Computed values

With RPA@r2SCAN, we obtain for trigonal Ba2H3Br [P-3m1] a formation energy from the elements of -1.17 eV atom⁻¹.

Calculations on orthorhombic PbSi5 [Imm2] with DFT (r2SCAN) yield a formation energy from the elements of 0.18 eV atom⁻¹.

Calculations on tetragonal Rh5Pd [P4/mmm] with DFT-PBEsol yield a formation energy from the elements of 0.03 eV atom⁻¹.

Calculations on trigonal MgTlO6Br [P312] with hybrid DFT (HSE06) yield a formation energy from the elements of -0.41 eV atom⁻¹.

With TPSS, we obtain for tetragonal ZnCuSnSiAs4 [I-4] (remark: doubtful: it includes the strain energy of another functional's geometry) a formation energy from the elements of -0.03 eV atom⁻¹.

Calculations on Al7P2As2Sb3 [I-4m2] with DFT-PBEsol yield a formation energy from the elements of -0.29 eV atom⁻¹.

With MACE-MPA-0+D3(BJ) (machine-learned potential), we obtain for LuAlCl6 [C2] a formation energy from the elements of -2.11 eV atom⁻¹.

Calculations on tetragonal CdCo3O4 [P-4m2] with TPSS (remark: not the ground state; doubtful: it includes the strain energy of another functional's geometry) yield a formation energy from the elements of -0.75 eV atom⁻¹.

With AM05, we obtain for tetragonal Ni5AlAs [P4/mmm] (remark: doubtful: it includes the strain energy of another functional's geometry) a formation energy from the elements of -0.33 eV atom⁻¹.

With DFT (r2SCAN), we obtain for hexagonal Nb4InSiC2 [P-6m2] a formation energy from the elements of -0.59 eV atom⁻¹.

Calculations on InBSb2 [R3m] with r2SCAN+SOC yield a formation energy from the elements of 0.32 eV atom⁻¹.

Calculations on tetragonal Ag2SbAlTe4 [I-4] with PET-OMat-S (machine-learned potential) yield a formation energy from the elements of -0.17 eV atom⁻¹.

Calculations on orthorhombic TiV2RuN2 [Imm2] with SevenNet-0 (machine-learned potential) yield a formation energy from the elements of -0.75 eV atom⁻¹.

With hybrid DFT (HSE06), we obtain for orthorhombic NiCu5Sn2 [Amm2] (remark: doubtful: it includes the strain energy of another functional's geometry) a formation energy from the elements of -0.07 eV atom⁻¹.

Calculations on orthorhombic Mn5Pb [Cmmm] with PET-OMat-S (machine-learned potential) yield a formation energy from the elements of 0.31 eV atom⁻¹.

With r2SCAN+rVV10, we obtain for monoclinic ordered Sb2Te2Se0.5S0.5 [P2/m] a formation energy from the elements of -0.20 eV atom⁻¹.